PBEsol ΔSCF on r2SCAN+rVV10 geometries run on bare W(110), surface W atom (bonded to H and 10 W, and to Si of the adsorbate; level with the adsorbate-free surface's top heavy atom; one of 3 alike) beside the adsorbed product of the step SiH4 → SiH3* + H*, coverage 0.88 per nm² (remark: its lab check passed, but had no case like this; the product may have lower forms) finished: EB(W 4f7/2) (EF = 0, calibrated to one experimental line) = 31.11 eV, EB(W 4f7/2) − EB(substrate W 4f7/2) = -0.29 eV